Computed values

Calculations on Sn<sub>0.64</sub>Zn<sub>0.31</sub>In<sub>0.05</sub>O<sub>1.665</sub> glass with r2SCAN+rVV10 (remark: a learned potential made the glass) yield a mass density of 6.393 g/cc, a tensile modulus of 121 GPa, a mean number of nearest neighbours around a cation of 5.43, an average bond length of 2.059 Å and an E<sub>form</sub> of -1.71 eV atom⁻¹.
With r2SCAN+rVV10, we obtain for In<sub>2</sub>O<sub>3</sub>-MgO-SnO<sub>2</sub>-WO<sub>3</sub> glass (28.2 mol% SnO<sub>2</sub>, 18.8 mol% WO<sub>3</sub> and 17.6 mol% In<sub>2</sub>O<sub>3</sub>, balance MgO) (remark: a learned potential made the glass) a mass density of 6.106 g/cc, a tensile modulus of 103 GPa, a mean number of nearest neighbours around a cation of 5.50, an average bond length of 2.058 Å and an E<sub>form</sub> of -2.16 eV atom⁻¹.
With r2SCAN+rVV10, we obtain for In<sub>2</sub>O<sub>3</sub>/Al<sub>2</sub>O<sub>3</sub>-doped ZnO glass (14.5 mol% In<sub>2</sub>O<sub>3</sub> and 6 mol% Al<sub>2</sub>O<sub>3</sub>) (remark: a learned potential made the glass) a mass density of 5.691 g/cc, a tensile modulus of 100 GPa, a mean number of nearest neighbours around a cation of 4.50, an average bond length of 2.019 Å and an E<sub>form</sub> of -1.78 eV atom⁻¹.
Calculations on Zn<sub>0.58</sub>In<sub>0.42</sub>O<sub>1.21</sub> glass with r2SCAN+rVV10 (remark: a learned potential made the glass) yield a mass density of 6.276 g/cc, a tensile modulus of 102 GPa, a mean number of nearest neighbours around a cation of 4.72, an average bond length of 2.067 Å and an E<sub>form</sub> of -1.64 eV atom⁻¹.
Calculations on Ge<sub>44</sub>S<sub>23</sub>Sb<sub>21</sub>Se<sub>12</sub> glass with r2SCAN+rVV10 (remark: a learned potential made the glass) yield a mass density of 4.743 g/cc, a tensile modulus of 39.7 GPa, a mean coordination of 3.13, an average bond length of 2.512 Å and an E<sub>form</sub> of -0.0460 eV atom⁻¹.
With r2SCAN+rVV10, we obtain for Hf<sub>0.94</sub>Si<sub>0.06</sub>O<sub>x</sub>N<sub>y</sub> glass (N/(N+O) = 0.32) (remark: a learned potential made the glass) a mass density of 9.244 g/cc, a tensile modulus of 139 GPa, a mean number of nearest neighbours around a cation of 5.83, an average bond length of 2.104 Å and an E<sub>form</sub> of -2.98 eV atom⁻¹.
Calculations on amorphous As27Ge6Ga5S62 with a learned potential yield a mass density of 2.913 g/cc, an atomic number density ρ<sub>0</sub> of 36.58 atoms/nm³ and a mean coordination number ⟨r⟩ of 2.505.
Calculations on HfO<sub>2</sub>-Y<sub>2</sub>O<sub>3</sub>-Lu<sub>2</sub>O<sub>3</sub>-Al<sub>2</sub>O<sub>3</sub> glass (19.1 mol% Y<sub>2</sub>O<sub>3</sub>, 6.6 mol% Lu<sub>2</sub>O<sub>3</sub> and 5.9 mol% Al<sub>2</sub>O<sub>3</sub>, balance HfO<sub>2</sub>) with r2SCAN+rVV10 (remark: a learned potential made the glass) yield a mass density of 7.916 g/cc, a tensile modulus of 143 GPa, a mean number of nearest neighbours around a cation of 6.29, an average bond length of 2.164 Å and an E<sub>form</sub> of -3.74 eV atom⁻¹.
Calculations on Al<sub>0.62</sub>La<sub>0.31</sub>Sc<sub>0.07</sub>O<sub>1.5</sub> glass with r2SCAN+rVV10 (remark: a learned potential made the glass) yield a mass density of 4.398 g/cc, a tensile modulus of 110 GPa, a mean number of nearest neighbours around a cation of 5.24, an average bond length of 2.101 Å and an E<sub>form</sub> of -3.45 eV atom⁻¹.
Calculations on amorphous Ge45Se29S26 with r2SCAN+rVV10 (remark: a learned potential made the glass) yield a mass density of 4.114 g/cc, a tensile modulus of 28.0 GPa, a mean coordination of 2.89, an average bond length of 2.401 Å and an E<sub>form</sub> of -0.178 eV atom⁻¹.
Calculations on Zr<sub>0.72</sub>Si<sub>0.28</sub>O<sub>x</sub>N<sub>y</sub> glass (N/(N+O) = 0.32) with r2SCAN+rVV10 (remark: a learned potential made the glass) yield a mass density of 4.793 g/cc, a tensile modulus of 122 GPa, a mean number of nearest neighbours around a cation of 5.54, an average bond length of 2.052 Å and an E<sub>form</sub> of -2.77 eV atom⁻¹.
With r2SCAN+rVV10, we obtain for amorphous Sb37Se38S25 (remark: a learned potential made the glass) a mass density of 4.711 g/cc, a tensile modulus of 19.2 GPa, an average bond length of 2.571 Å and an E<sub>form</sub> of -0.171 eV atom⁻¹.
With r2SCAN+rVV10, we obtain for ZrO<sub>2</sub>-Ga<sub>2</sub>O<sub>3</sub>-TeO<sub>2</sub> glass (21.1 mol% TeO<sub>2</sub> and 5.3 mol% Ga<sub>2</sub>O<sub>3</sub>, balance ZrO<sub>2</sub>) (remark: a learned potential made the glass) a mass density of 5.413 g/cc, a tensile modulus of 104 GPa, a mean number of nearest neighbours around a cation of 5.82, an average bond length of 2.091 Å and an E<sub>form</sub> of -2.99 eV atom⁻¹.
Calculations on In<sub>0.77</sub>Ga<sub>0.16</sub>Sn<sub>0.07</sub>O<sub>1.535</sub> glass with r2SCAN+rVV10 (remark: a learned potential made the glass) yield a mass density of 6.629 g/cc, a tensile modulus of 107 GPa, a mean number of nearest neighbours around a cation of 5.49, an average bond length of 2.121 Å and an E<sub>form</sub> of -1.82 eV atom⁻¹.
Calculations on amorphous Al35Ti7Te58 oxide with r2SCAN+rVV10 (remark: a learned potential made the glass) yield a mass density of 4.736 g/cc, a tensile modulus of 58.8 GPa, a mean number of nearest neighbours around a cation of 4.16, an average bond length of 1.880 Å and an E<sub>form</sub> of -1.91 eV atom⁻¹.
Calculations on amorphous Co65B15Hf14Cr6 with DFT-r2SCAN (remark: a learned potential made the glass) yield a mass density of 9.799 g/cc, a mean coordination of 12.1, an average bond length of 2.530 Å and an E<sub>form</sub> of -0.0609 eV atom⁻¹.
Calculations on Si<sub>0.78</sub>Ta<sub>0.22</sub>O<sub>x</sub>N<sub>y</sub> glass (N/(N+O) = 0.23) with a learned potential yield a mass density of 3.644 g/cc, an atomic number density ρ<sub>0</sub> of 69.66 atoms/nm³ and a mean cation co-ordination number of 4.212.
Calculations on La<sub>2</sub>O<sub>3</sub>-HfO<sub>2</sub>-Nb<sub>2</sub>O<sub>5</sub> glass (39.1 mol% La<sub>2</sub>O<sub>3</sub> and 11.3 mol% Nb<sub>2</sub>O<sub>5</sub>, balance HfO<sub>2</sub>) with r2SCAN+rVV10 (remark: a learned potential made the glass) yield a mass density of 6.923 g/cc, a tensile modulus of 92.5 GPa, a mean number of nearest neighbours around a cation of 6.52, an average bond length of 2.302 Å and an E<sub>form</sub> of -3.63 eV atom⁻¹.
Calculations on B<sub>2</sub>O<sub>3</sub>/Al<sub>2</sub>O<sub>3</sub>-doped SiO<sub>2</sub> glass (10.2 mol% B<sub>2</sub>O<sub>3</sub> and 9.6 mol% Al<sub>2</sub>O<sub>3</sub>) with r2SCAN+rVV10 (remark: a learned potential made the glass) yield a mass density of 2.222 g/cc, a tensile modulus of 62.3 GPa, a mean number of nearest neighbours around a cation of 3.86, an average bond length of 1.609 Å and an E<sub>form</sub> of -2.91 eV atom⁻¹.
With r2SCAN+rVV10, we obtain for amorphous As42Ge24Te34 (remark: a learned potential made the glass) a mass density of 5.176 g/cc, a tensile modulus of 25.8 GPa, a mean coordination of 2.93, an average bond length of 2.570 Å and an E<sub>form</sub> of 0.0853 eV atom⁻¹.
Calculations on Hf<sub>0.77</sub>Si<sub>0.23</sub>O<sub>2</sub> glass with r2SCAN+rVV10 (remark: a learned potential made the glass) yield a mass density of 7.714 g/cc, a tensile modulus of 121 GPa, a mean number of nearest neighbours around a cation of 5.83, an average bond length of 2.036 Å and an E<sub>form</sub> of -3.53 eV atom⁻¹.
Calculations on As<sub>18</sub>Ge<sub>22</sub>Sb<sub>21</sub>Te<sub>39</sub> glass with r2SCAN+rVV10 (remark: a learned potential made the glass) yield a mass density of 5.552 g/cc, a tensile modulus of 26.2 GPa, a mean coordination of 2.90, an average bond length of 2.704 Å and an E<sub>form</sub> of 0.0654 eV atom⁻¹.
With r2SCAN+rVV10, we obtain for La<sub>2</sub>O<sub>3</sub>-TiO<sub>2</sub>-TeO<sub>2</sub> glass (40.8 mol% La<sub>2</sub>O<sub>3</sub> and 11.3 mol% TiO<sub>2</sub>, balance TeO<sub>2</sub>) (remark: a learned potential made the glass) a mass density of 5.805 g/cc, a tensile modulus of 60.1 GPa, a mean number of nearest neighbours around a cation of 5.83, an average bond length of 2.332 Å and an E<sub>form</sub> of -2.80 eV atom⁻¹.
Calculations on Si<sub>0.45</sub>Al<sub>0.29</sub>Sc<sub>0.2</sub>Y<sub>0.06</sub>O<sub>x</sub>N<sub>y</sub> glass (N/(N+O) = 0.06) with a learned potential yield a mass density of 2.953 g/cc, an atomic number density ρ<sub>0</sub> of 77.49 atoms/nm³ and a mean cation co-ordination number of 4.574.